Calculated properties

According to scalar-relativistic r²SCAN, an isolated neutral La–Ir atom pair (lowest electronic state found, relative to the separate atoms) (remark: not checked against measurements) has an interaction energy at a separation of 0.9 Å of 521.8 eV and an interaction energy at a separation of 1 Å of 318.8 eV.

According to scalar-relativistic ωB97M-V, an isolated pair of neutral Br and Pd atoms (lowest electronic state found, relative to the separate atoms) (remark: not checked against measurements) has an interaction energy at a separation of 1.3 Å of 43.61 eV, an interaction energy at a separation of 1.4 Å of 27.03 eV, an interaction energy at a separation of 1.5 Å of 16.37 eV, an interaction energy at a separation of 1.6 Å of 9.449 eV, an interaction energy at a separation of 1.8 Å of 2.060 eV and an interaction energy at a separation of 2 Å of -1.036 eV.

At the scalar-relativistic r²SCAN level, an isolated pair of neutral Na and Au atoms (lowest electronic state found, relative to the separate atoms) (remark: not checked against measurements) shows an interaction energy at a separation of 0.6 Å of 723.0 eV, an interaction energy at a separation of 0.7 Å of 425.8 eV, an interaction energy at a separation of 0.8 Å of 261.0 eV, an interaction energy at a separation of 0.9 Å of 164.5 eV, an interaction energy at a separation of 1 Å of 105.6 eV and an interaction energy at a separation of 1.1 Å of 68.26 eV.

According to scalar-relativistic PBE0, an isolated neutral B–Te atom pair (lowest electronic state found, relative to the separate atoms) (remark: not checked against measurements) has an interaction energy at a separation of 1.6 Å of -1.352 eV and an interaction energy at a separation of 1.8 Å of -3.696 eV.

At the scalar-relativistic LDA level, an isolated neutral Ar–Sb atom pair (lowest electronic state found, relative to the separate atoms) (remark: not checked against measurements) shows an interaction energy at a separation of 3.25 Å of 0.013 eV, an interaction energy at a separation of 3.5 Å of -0.032 eV and an interaction energy at a separation of 3.75 Å of -0.042 eV.

According to scalar-relativistic ωB97M-V, an isolated neutral Ar–Hg atom pair (lowest electronic state found, relative to the separate atoms) (remark: not checked against measurements) has an interaction energy at a separation of 0.3 Å of 8342.0 eV, an interaction energy at a separation of 0.35 Å of 5623.7 eV, an interaction energy at a separation of 0.4 Å of 3902.3 eV, an interaction energy at a separation of 0.45 Å of 2770.2 eV, an interaction energy at a separation of 0.5 Å of 2016.7 eV and an interaction energy at a separation of 0.6 Å of 1142.9 eV.

According to scalar-relativistic CCSD(T), an isolated neutral Be–Mn atom pair (lowest electronic state found, relative to the separate atoms) (remark: not checked against measurements) has an interaction energy at a separation of 0.8 Å of 49.36 eV, an interaction energy at a separation of 0.9 Å of 29.93 eV, an interaction energy at a separation of 1 Å of 19.01 eV, an interaction energy at a separation of 1.1 Å of 12.73 eV, an interaction energy at a separation of 1.2 Å of 8.997 eV and an interaction energy at a separation of 1.5 Å of 3.895 eV.

According to scalar-relativistic PBE0, an isolated neutral Ar–Hf atom pair (lowest electronic state found, relative to the separate atoms) (remark: not checked against measurements) has an interaction energy at a separation of 0.7 Å of 564.1 eV, an interaction energy at a separation of 0.8 Å of 346.8 eV and an interaction energy at a separation of 0.9 Å of 217.4 eV.

According to scalar-relativistic MP2, an isolated neutral S–Cr atom pair (lowest electronic state found, relative to the separate atoms) (remark: not checked against measurements) has an interaction energy at a separation of 1.1 Å of 39.58 eV, an interaction energy at a separation of 1.2 Å of 24.85 eV, an interaction energy at a separation of 1.3 Å of 14.62 eV, an interaction energy at a separation of 1.4 Å of 8.225 eV, an interaction energy at a separation of 1.5 Å of 3.871 eV and an interaction energy at a separation of 1.6 Å of 1.117 eV.

According to scalar-relativistic ωB97M-V, an isolated neutral Te–Xe atom pair (lowest electronic state found, relative to the separate atoms) (remark: not checked against measurements) has an interaction energy at a separation of 1.4 Å of 75.70 eV, an interaction energy at a separation of 1.5 Å of 53.39 eV, an interaction energy at a separation of 1.6 Å of 37.48 eV, an interaction energy at a separation of 1.8 Å of 18.09 eV, an interaction energy at a separation of 2 Å of 8.475 eV and an interaction energy at a separation of 2.2 Å of 3.895 eV.

At the scalar-relativistic MP2 level, an isolated pair of neutral Fe and Sb atoms (lowest electronic state found, relative to the separate atoms) (remark: not checked against measurements) shows an interaction energy at a separation of 1.5 Å of 17.88 eV, an interaction energy at a separation of 1.6 Å of 11.89 eV, an interaction energy at a separation of 1.8 Å of 3.772 eV, an interaction energy at a separation of 2 Å of 0.492 eV and an interaction energy at a separation of 2.2 Å of -0.730 eV.

At the scalar-relativistic r²SCAN level, an isolated neutral Kr–Ta atom pair (lowest electronic state found, relative to the separate atoms) (remark: not checked against measurements; lacks spin-orbit coupling, which matters here) shows an interaction energy at a separation of 3 Å of 0.109 eV, an interaction energy at a separation of 3.25 Å of 0.049 eV and an interaction energy at a separation of 3.5 Å of 0.019 eV.